Computed values

isolated In atom on defective free-standing ML 1H-TaS₂ (one V_S, upper S sublayer), adsorbed from below | rev-vdW-DF2 | QB(In) 0.70 e | m_Hirshfeld(In) 0.00 μB | total spin moment M_tot 0 μB | minimum In–S distance 2.87 Å | minimum In–Ta distance 3.62 Å
bare InP(110), surface In atom (bonded to 3 P, and to F of the adsorbate; 0.3 Å below the adsorbate-free surface's top heavy atom) beside reacted F2 (split into F (on P) and F (on In)), coverage 0.68 per nm² | r²SCAN on r²SCAN+rVV10 geometries (remark: other products may be lower) | Bader effective charge of indium in the ground state 1.20 e | Bader charge on In in the core-hole state, including the charge of the hole 1.41 e
clean bixbyite In₂O₃(111) surface, surface In atom (bonded to 4 O, and to Cl of the adsorbate; 1.0 Å below the adsorbate-free surface's top heavy atom) beside reacted MoO2Cl2 (split into ClMoO2 (on In and O) and Cl (on In)), areal coverage of 0.56 per square nanometer | r²SCAN on r²SCAN+rVV10 geometries (remark: other products may be lower) | Bader effective charge of indium in the ground state 1.84 e | Bader charge on In in the core-hole state, including the charge of the hole 2.25 e
bare amorphous InGaZnO4, surface In atom (bonded to 4 O, and to N of the adsorbate; 1.1 Å below the adsorbate-free surface's top heavy atom) beside intact adsorbed Zr(NMe2)4, coverage 0.86 per nm² | r²SCAN on r²SCAN+rVV10 geometries (remark: one small patch, and a learned potential made the glass; partly dissociated, with a bond stretched by over 18%) | Bader effective charge of indium in the ground state 1.82 e | Bader charge on In in the core-hole state, including the charge of the hole 2.23 e